Computed values

Q: What does PBEsol give for CoAuNa2O4 (Pm) (+1% equibiaxial strain in (100))?
A: The longest Na bond length in the first coordination shell is 2.607 angstrom and the εzz (z normal to the (100) plane) is -0.196 %.

Q: What does PBEsol+SOC give for VPt3 (P63/mmc) (spins alternating (0001) planes)?
A: The magnetic moment is 0.00 μB/atom.
In experiments on VPt3 (Cu3Au type, Pm-3m), the saturation moment per atom is 0.0253 μB (atomically ordered).

Task: estimate the r2SCAN+rVV10 result for C10H10O2S2 (C2/c) (+1.5% equibiaxial strain in (010)).
Answer: reciprocal of the direction-averaged inverse hole effective mass 3.339 m₀, E_strain 0.464 meV atom⁻¹ and mean biaxial stress (tension positive) 0.445 GPa

Q: What does RPA@PBEsol give for AlPtWRu (F-43m) (remark: doubtful: it includes the strain energy of another functional's geometry)?
A: The ΔHf is 0.02 eV/atom.

Task: estimate the MS1 result for stannite ZnCu2GeSe4 (remark: doubtful: it includes the strain energy of another functional's geometry).
Answer: ΔHf -0.32 eV/atom

Q: What does PBEsol give for InKCs2Cl4 (Cm)?
A: The electron band mass is 0.94 m₀.

Task: estimate the HSE06 result for Cd6S5Se (C222).
Answer: calculated band gap 1.97 eV

Task: estimate the r²SCAN result for AgMo4GeC2 (P-6m2).
Answer: atomic volume 13.7 Å3/atom

Task: estimate the optB88-vdW result for WGe2 (I4/mmm) (+3.6% biaxial strain in the (001) plane).
Answer: atomic volume 16.8 Å3/atom

Task: estimate the r²SCAN result for V2CrMo (P4/mmm) (on the lattice of V2CrMn).
Answer: magnetic moment 0.00 μB/atom

Q: What does PET-OMat-S (machine-learned potential) give for Hf3VO8 (Pm) (remark: doubtful)?
A: The lowest optical phonon frequency at Γ (imaginary shown as negative) is 21.78 1/cm.

Q: What does HLE16 give for SnKRbCl6 (I-4)?
A: The electron band mass is 0.94 m₀.

Task: estimate the PET-OMat-S (machine-learned potential) result for Ti5Mo4Ni (P4/mmm).
Answer: incompressibility 162 GPa

Task: estimate the PET-OMat-S (machine-learned potential) result for Li3Pt7 (C2/m).
Answer: modulus of rigidity (Hill average) 63.65 GPa, E_VRH 168.9 GPa, ν (Hill average) 0.327, polycrystalline longitudinal sound velocity 3.948 km s⁻¹, transverse acoustic velocity vT in polycrystalline form 2.003 km s⁻¹ and elastic Debye temperature θD 274.1 K

Q: What does BEEF-vdW give for C8H6N2O2S4 (P-1) (pressurized to 1.5 GPa)?
A: The calculated band gap is 0.99 eV.

Q: What does vdW-DF2 give for GaNi2PtSc4 (R-3m)?
A: The ΔHf is -0.75 eV/atom.

Task: estimate the r²SCAN result for AgV3 (Pm-3m) (pressurized to 5 GPa).
Answer: lattice parameter along the a axis 3.820 angstrom, density 7.765 g/cm3, ⟨dNN⟩ 2.701 angstrom, d_min(V–first shell) 2.701 angstrom, longest V bond length in the first coordination shell 2.701 angstrom and dilatation ΔV/V -2.595 %

Task: estimate the r²SCAN result for Fe4MoV5 (P4/mmm) (remark: doubtful).
Answer: ΔHf -0.06 eV/atom

Task: estimate the HSE06 result for TaHfBa2O6 (P4/mmm) (remark: doubtful: it includes the strain energy of another functional's geometry).
Answer: ΔHf -3.24 eV/atom

Task: estimate the PBEsol result for LaPdCuGa (R3m) (remark: without LO-TO splitting).
Answer: top zone-centre optical mode 209 1/cm

Q: What does HSE06+D3 give for CHF3 (P63) (pressurized to 3 GPa)?
A: The electron band mass is 3.65 m₀.

Q: What does r²SCAN give for Sn2TiTe2Se4 (C2/m)?
A: The calculated band gap is 0.00 eV.

Task: estimate the HSE06 result for Ag5Cu3 (P2/m) (+0.8% biaxial strain in the (001) plane).
Answer: DOS within ~0.2 eV of EF 0.251 states/eV per atom

Task: estimate the r²SCAN result for LiO3 (Imm2) (+3.6% shear, axes [010] and [100]).
Answer: DOS within ~0.2 eV of EF 0.189 states/eV per atom, avg. Fermi velocity vF 3.534 10⁵ m/s, E_strain 1.312 meV atom⁻¹ and tangential stress 1.236 GPa